Compound  Symmetry  System  Functional  Remark  Result
gas-phase ion-pair formation e⁻ + Nb(NtBu)(OH) → Nb(NtBu)⁺ + OH⁻ + e⁻  -  -  PBE0-D3(BJ)//ωB97X-D3(BJ)  not checked against measurements; a ground state's spin is unsure  thermodynamic threshold (T = 0 K) 9.54 eV
NiNbSi  Pnma, No. 62  geometry optimized at the r²SCAN level, axis convention b < a < c  r²SCAN + Boltzmann transport with a constant relaxation time  this method missed its lab check on Hall coefficients for a constant mean free path; a component's sign depends on the scattering that is assumed  ordinary Hall effect (OHE) coefficient in a weak a-axis magnetic field at 295 K (negative for electrons) -5.20 ×10⁻¹⁰ m³/C; ordinary R_H at 295 K (H ∥ b, low-field limit, negative if electron-like) -2.52 ×10⁻¹⁰ m³/C; low-field ordinary Hall coefficient R_H at 295 K for B ∥ c -5.76 ×10⁻¹⁰ m³/C; direction-averaged ordinary low-field Hall coefficient R_H at 295 K (negative for electrons) -4.50 ×10⁻¹⁰ m³/C
amorphous SiO2 with 4.1 OH per nm²  -  reaction O-H* + O-Si(OEt)3* → (O)2Si(OEt)2* + EtOH (later ligand exchange; following O-H* + Si(OEt)4 → O-Si(OEt)3* + EtOH; the grafted Si is bonded to one O of the surface), 1.45 nm² cell  r²SCAN+rVV10  this method missed its lab check on barriers; one patch of a glass that a learned potential made  activation energy 1.20 eV; E_b,rev referenced to the adsorbed products 0.64 eV
fluorine-terminated m-HfO₂(-111) with a F surface density of 18.3 nm⁻²  -  ligand transfer F* + TiCl4 → Cl* + TiFCl3, which hands Cl to a top Hf atom (originally bonded to 5 F and 3 O; already with 1 Cl in place of as many F), A = 1.31 nm² per surface cell  RPBE//r²SCAN+rVV10  r2SCAN+rVV10 missed its lab check on barriers; the ligand ends on another atom; the saddle may be that of another motion; the starting surface has a lower form; the surface is metastable, as it has a lower form  largest cumulative energy rise from any state to a later one on the reaction and desorption pathway 1.72 eV
alpha-aluminum(III) oxide  R-3c, No. 167  interstitial Al (Alᵢ), q = +2, S = 1/2, approximately C3 symmetry  PBEsol on HSE06 geometries  this charge is never the stable one  total spin population on the Al atoms 0.54 electrons; total spin population on the O atoms 0.46 electrons
SiO₂/4H-SiC structure (polar faces) after nitridation  -  Si atom (bonded to 1 N at 1.80 Å and 3 C at 1.91 to 1.95 Å; 1.3 Å into the 4H-SiC from the interface at the C face (000-1) of 4H-SiC) in a stack  HSE06 ΔSCF  atoms' shifts narrowly missed their lab check; one small model of the interface; the frozen core made Si's shifts 12% too large in test molecules  Si 2p CLS vs. mean BE inside 4H-SiC 0.71 eV
gas-phase dissociative electron attachment e⁻ + pyrrolidine → NC4H8 + H⁻  -  -  CCSD(T)//ωB97X-D3(BJ)  not checked against measurements  thermodynamic threshold (T = 0 K) 3.15 eV
p(2×1)-O/Mo(110) (0.5 ML, threefold hollow)  -  C atom (in C11H13Hf; bonded to H, 2 C and Hf; one of 10 alike) of reacted HfCp2Me2 (split into C11H13Hf (on O) and CH3 (on Mo)), areal coverage of 0.89 per square nanometer  r²SCAN on r²SCAN+rVV10 geometries  other products may be lower  ground-state partial charge on C from Bader analysis -0.14 e; Bader charge of C with the core hole (hole charge included) -1.27 e; Bader electrons gained by the adsorbate upon core-hole creation (overestimates the charge transfer) 0.50; CLS_max − CLS_min for C 1s over like atoms (initial state) 0.17 eV
gaseous Al(iPr-amd)Cl2  -  iPr-amd: N,N'-diisopropylacetamidinate  ωB97X-D3(BJ)  -  electric dipole magnitude 6.50 D
reaction RuCl(CO)₃(g) + e⁻ → Ru(CO)₃⁻(g) + Cl(g)  -  -  ωB97M-V//ωB97X-D3(BJ)  not checked against measurements; unsure, as CCSD(T) disagrees  thermodynamic threshold (T = 0 K) 2.09 eV
fourth intermediate in the aqueous cleavage of the Si-N bond of Si(NH2)2F-NHSiH3 (a cluster model of silicon nitride) by acid hydrolysis with H3O⁺  -  2 further explicit waters, etchant at 1 mol/L, associative path; at this point: adduct  B3LYP-D4/C-PCM  -  internuclear distance of the scissile Si–N bond to the leaving group 1.970 angstrom
β-Si3N4(0001) with 6.0 NH2 and 6.0 NH per nm²  -  reaction N-SiH2(NEt2)* + H → N-SiH2* + HNEt2 (ligand's removal by a hydrogen atom; following N-H* + SiH2(NEt2)2 → N-SiH2(NEt2)* + HNEt2; the grafted Si is bonded to one NH of the surface), 1.50 nm² cell  r²SCAN+rVV10  -  ZPE correction to the adsorption energy of the unreacted adsorbed state 0.02 eV; ZPE correction to the reaction energy, separated reactants → separated products 0.22 eV
4H-carborundum  -  Au substituting for C (Au_C), at the 2b Wyckoff position, CN = 4 (Si), d_avg = 1.88 Å, growth conditions most favourable for incorporation, Δμ(Au) = -0.02 eV, Δμ(C) = -0.59 eV, zero = pure element  r²SCAN with HSE06 band edges  not converged with the cell's size; an unsure finite-size correction; not checked against measurements  E_f(q = +3, E_F = E_VBM) 1.74 eV
cyclo[CH(O)CH2CH2CHCHCH2CH2CH] adsorbed on Rh(211)  -  -  r²SCAN+rVV10//rev-vdW-DF2  the same calculation in rev-vdW-DF2 missed its lab check; the slab's lower magnetic state isn't used  formation energy relative to H₂O(g), CH₄(g) and H₂(g) 6.90 eV
HfI4 adsorbed on bare Ge(100), with buckled dimers (p(2×2))  -  coverage 0.78 per nm², intact  ωB97M-V//r²SCAN+rVV10  the same calculation in r2SCAN+rVV10 missed its lab check  electronic adsorption energy ΔE_ads, exothermic negative -2.09 eV
(2×2) phase of fcc-site O on Ir(111) at 1/4 ML coverage  -  C atom (bonded to H and 2 C; one of 4 alike) of intact adsorbed benzotriazole, areal coverage of 0.98 per square nanometer  r²SCAN ΔSCF on r²SCAN+rVV10 geometries  its lab check passed, but had no case like this; a charge-transfer final state, so the main line may lie higher  C 1s binding energy (referenced to the Fermi level, calibrated to one measured line) 284.39 eV
O on Sb's site in free-standing monolayer antimonene (buckled honeycomb)  -  -  rev-vdW-DF2  -  ground-state charge for electron chemical potential at midgap 0.00 e
rearranged form of bare C54-TiSi2(001), after adsorbing 5.1 Cl per nm²  -  reaction Cl(g) → Cl(surface), A = 1.57 nm² per surface cell  r²SCAN+rVV10  not checked against measurements; a rebuilt layer, which a real surface needn't reach  cumulative average reaction energy up to this coverage, starting from zero -4.10 eV
bare W(110)  -  ordered monolayer of the thiol C6H6S (R-SH → RS* + ½ H2, R = phenyl), 4.72 molecules per nm², 2 per cell  BEEF-vdW on rev-vdW-DF2 geometries  not checked against measurements  reaction energy per molecule relative to the uncoated surface and gas-phase molecules (negative = favorable) -2.29 eV; work function of the unfunctionalized surface 5.06 eV
polar orthorhombic (Pca21) ZrO₂ with Sc on 6.25% of the cation sites and compensating vacancies on 1.56% of the O sites  -  ε_biax = -3%, (111) film, one Zr₃₀Sc₂O₆₃ SQS, monodomain, axes: 1 long, 3 along P (P = 0 in fluorite)  PBEsol  not checked against measurements  effective d33 of a film clamped by its substrate, along the film normal -4.24 pm/V
gaseous RhH(CH3O)Cl(PF3)2  -  -  ωB97X-D3(BJ)  a species has a lower, rearranged form  electric dipole magnitude 3.45 D
rocksalt magnesium monoxide  -  defect pair of a H interstitial defect and B substituting for Mg (Hᵢ–B_Mg), charge 0, C3v symmetry, local vibrational mode: the 3rd highest of 4  r²SCAN  its lab check passed, but had no case like this  vibrational frequency in the harmonic approximation 874 1/cm; harmonic frequency with the defect's H replaced by D 851 1/cm; harmonic vibrational frequency with the defect's ¹¹B replaced by ¹⁰B 902 1/cm
the gas-phase dissociative electron attachment e⁻ + AsCl2(SH) → AsCl(SH)⁻ + Cl  -  -  r²SCAN-D4//ωB97X-D3(BJ)  not checked against measurements  thermodynamic threshold (T = 0 K) 1.41 eV
elemental silicon-I  -  defect pair of a F interstitial defect and substitutional Se (Fᵢ–Se_Si), C1 geometry, q = +1  RPBE at r²SCAN's lattice  -  bond length r(F–Si) at the defect centre (64-site cell, one-point Brillouin-zone sampling) 1.641 angstrom
cleavage of the Ge–Ge bond in GeH(OH)₂-GeH₃ (Ge cluster model) by HF in aqueous solution  -  3 additional explicit waters, etchant concentration 1 mol/L, direct mechanism with no adduct formation, alternative to the lowest-energy path located  PBE0-D3(BJ)/SMD//B3LYP-D4  this method missed its lab check; ωB97M-V's barriers for Ge and SiGe are far above those from measured etch rates  free energy of activation ΔG_act (25 °C, max. rise from reactants or any prior minimum) 143.0 kJ mol⁻¹
aluminium  Fm-3m, No. 225  compressed along the [111] axis, cell otherwise free to relax  RPBE  not checked against measurements; in r2SCAN an instability sets in before the peak  ideal compressive strength (first maximum of the true stress) 12.8 GPa; nominal compressive strain at the stress maximum 14 %
TaF₂Cl₃ → TaF₂Cl₂ + Cl (gas phase)  -  -  PBE0-D3(BJ)//ωB97X-D3(BJ)  not checked against measurements  BDE at 0 K 3.99 eV
a fault with a vector of about [0.44 -0.38 0.5], which began as the Ni-rich antiphase boundary on (2 1 0) with displacement vector 1/2[1 -1 1] in CsCl-type NiAl  -  -  r²SCAN + Landauer transport  this method missed its lab check on pure metals' clean boundaries; it slid to another displacement vector as it relaxed  specific resistance 0.359 fΩ m²; mean electron reflectivity 26.8 %; Landauer–Büttiker conductance per unit area 0.7446 ×10¹⁵ S/m²
gas-phase dissociation PhCN → Ph + CN  -  parent molecule: benzonitrile  B2GP-PLYP-D3(BJ)//ωB97X-D3(BJ)  not checked against measurements  BDE at 0 K 5.97 eV
amorphous InGaZnO_x (In/Ga/Zn molar ratio 3/1/1)  -  Ga atom (bonded to 4 O; 3.44 Å from the defect) at an O vacancy holding one H (charge +1; as H on metal; the missing O was bonded to 2 In and 2 Zn; nearest metals Zn at 1.8 Å, In at 2.2 Å, Zn at 2.6 Å, In at 3.1 Å and Ga at 3.1 Å)  HSE06 on r²SCAN geometries  such values missed their lab check; a learned potential made the glass  ⁷¹Ga quadrupole coupling C_Q (eQV_zz/h) 10.2 MHz
yttrium and niobium co-doped Hf₀.₅Zr₀.₅O₂, monoclinic P21/c polymorph, 12.5% and 12.5% of cation sites respectively  -  zero external stress, random alloy modelled by one Hf₁₂Zr₁₂Y₄Nb₄O₆₄ SQS  PBEsol  not checked against measurements  shortest pseudocubic lattice parameter 5.126 angstrom; b_pc (a_pc ≤ b_pc ≤ c_pc) 5.211 angstrom; longest pseudocubic lattice parameter 5.294 angstrom
Σ3 [1-10] asymmetric tilt grain boundary with (771)/(113) boundary planes in fcc Ag  -  -  PBEsol  not checked against measurements  work of separation (W_sep) 2.08 J/m²